{"compound": "Ni4Au2Si7", "space_group": "C2/m", "system": "(001) surface, ending in Si over Au and, on the other side, ending in Au over Ni", "method": "r2SCAN meta-GGA", "average surface energy [J/m^2]": 1.66, "half the trace of the mean surface stress tensor (tensile positive) [N/m]": 1.1}
{"compound": "Gd4Mo4O11", "space_group": "Pbam", "system": "(110) surface, ending in 2 Mo over Mo2O2", "method": "r2SCAN+U", "average surface energy [J/m^2]": 1.59, "energy of filled surface states above the top of the valence band [eV]": 0.59, "surface LUMO depth below the bulk conduction band minimum [eV]": 0.30, "half the trace of the mean surface stress tensor (tensile positive) [N/m]": 0.4}
{"compound": "(010)-oriented orthorhombic CaCu₅Al₇ surface", "space_group": "Imm2, no. 44", "system": "CaCuAl₃ termination above Al and, on the other side, Al termination above Al and 4 Cu", "method": "r2SCAN meta-GGA", "average surface energy [J/m^2]": 1.30, "half the trace of the mean surface stress tensor (tensile positive) [N/m]": 1.7}
{"compound": "CuHg2GaSe4", "space_group": "I-4", "system": "(110) surface, ending in Se over HgGa and, on the other side, ending in Se over CuHg", "method": "r2SCAN+rVV10", "average surface energy [J/m^2]": 0.48, "half the trace of the mean surface stress tensor (tensile positive) [N/m]": 0.4}
{"compound": "(100)-oriented triclinic CuNiF₅ surface", "space_group": "P-1, no. 2", "system": "F termination above F and F and, on the other side, F termination above F and CuNi", "method": "r2SCAN meta-GGA", "remark": "The work function lies outside the usual range, so it may be wrong", "average surface energy [J/m^2]": 0.41, "half the trace of the mean surface stress tensor (tensile positive) [N/m]": 0.3}
{"compound": "(100)-oriented cubic ZnIn₂S₄ surface", "space_group": "Fd-3m, no. 227", "system": "half a plane of Zn termination above In₂S₄", "method": "r2SCAN meta-GGA", "average surface energy [J/m^2]": 0.50, "energy of filled surface states above the top of the valence band [eV]": 0.62, "half the trace of the mean surface stress tensor (tensile positive) [N/m]": 0.5}
{"compound": "(100)-oriented cubic Ti₂MnFe surface", "space_group": "Fm-3m, no. 225", "system": "2 Ti termination above MnFe and, on the other side, MnFe termination above 2 Ti", "method": "r2SCAN meta-GGA", "average surface energy [J/m^2]": 1.94, "half the trace of the mean surface stress tensor (tensile positive) [N/m]": 1.8}
{"compound": "(111)-oriented cubic NbFe₄Ru surface", "space_group": "F-43m, no. 216", "system": "3 Fe termination above Ru and, on the other side, Nb termination above Fe", "method": "r2SCAN meta-GGA", "average surface energy [J/m^2]": 2.71, "half the trace of the mean surface stress tensor (tensile positive) [N/m]": 2.7}
{"compound": "(021)-oriented orthorhombic Zr₃RuO surface", "space_group": "Cmcm, no. 63", "system": "half a plane of Zr termination above Zr and Ru and, on the other side, half a plane of Zr termination above O", "method": "r2SCAN meta-GGA", "average surface energy [J/m^2]": 1.97, "half the trace of the mean surface stress tensor (tensile positive) [N/m]": 0.1}
{"compound": "(001)-oriented tetragonal Hg₄Te₂SeS surface", "space_group": "I-42m, no. 121", "system": "half a plane of Hg termination above SeS and, on the other side, half a plane of Hg termination above 2 Te", "method": "r2SCAN+rVV10", "average surface energy [J/m^2]": 0.24, "half the trace of the mean surface stress tensor (tensile positive) [N/m]": 0.2}
{"compound": "(111)-oriented A15 V₃Au surface", "system": "Au termination above 3 V and, on the other side, 3 V termination above Au", "method": "r2SCAN meta-GGA", "average surface energy [J/m^2]": 2.43, "half the trace of the mean surface stress tensor (tensile positive) [N/m]": 0.9}
{"compound": "(001)-oriented monoclinic Ba₅Bi₂P surface", "space_group": "C2/c, no. 15", "system": "half a plane of Ba termination above Ba and BaBi", "method": "r2SCAN+rVV10", "average surface energy [J/m^2]": 0.54, "half the trace of the mean surface stress tensor (tensile positive) [N/m]": 0.3}